Computed values

1. double perovskite Pb<sub>2</sub>CoTeO<sub>6</sub> [C2/m, no. 12], V<sub>O</sub><sup>×</sup> center (site 2 of 2), simulation box of 30 atoms: PBEsol net magnetic moment of the simulation cell (spin only) 9 Bohr magnetons, highest spin moment of any atom 2.437 Bohr magnetons
2. monoclinic Nb<sub>6</sub>AsPS<sub>12</sub> [Pm, no. 6]: PBEsol density of states N(E) averaged over approximately E<sub>F</sub> ± 0.4 eV 0.437 states/eV per atom
3. tetragonal Ba<sub>2</sub>PdZn<sub>3</sub>Ga<sub>4</sub> intermetallic [P-4m2, no. 115], V<sub>Ba</sub><sup>×</sup> center, simulation box of 30 atoms: HSE03 density of states N(E) averaged over approximately E<sub>F</sub> ± 0.4 eV 0.395 states/eV per atom
4. (010)-oriented orthorhombic K<sub>2</sub>VCl<sub>3</sub>F surface [Immm, no. 71], t<sub>film</sub> = 9.8 Å: r2SCAN+rVV10 (remark: not the ground state; doubtful: it includes the strain energy of another functional's geometry) specific surface energy 0.4 J/m²
5. hexagonal V<sub>2</sub>Fe<sub>3</sub>Ge (vanadium iron germanide) [P6<sub>3</sub>/mmc, no. 194], Vac<sub>Fe</sub><sup>×</sup> center, simulation box of 36 atoms: LDA (remark: doubtful) density of states N(E) averaged over approximately E<sub>F</sub> ± 0.4 eV 1.211 states/eV per atom, spin polarization P close to the Fermi level 4.71 %, net magnetic moment of the simulation cell (spin only) 24.53 Bohr magnetons, highest spin moment of any atom 1.801 Bohr magnetons
6. triclinic Nb<sub>3</sub>S<sub>5</sub> (niobium sulfide) [P1, no. 1], Ta<sub>Nb</sub> center (site 3 of 6), sublattice concentration 1/12: PET-MAD-S 1.6 (machine-learned potential) ΔE<sub>sub</sub> 0.2 eV
7. cubic barium yttrium oxide [Fd-3m, no. 227], Ca<sub>Ba</sub> center, sublattice concentration 1/8: r2SCAN+SOC calculated widest band gap in the vicinity of the Fermi level 3.959 eV, calculated electronic gap between occupied and empty levels 3.959 eV
8. hexagonal SrPt<sub>2</sub>Ge (strontium platinum germanide) [P6<sub>3</sub>/mmc, no. 194]: HSE06 calculated band gap 0.0 eV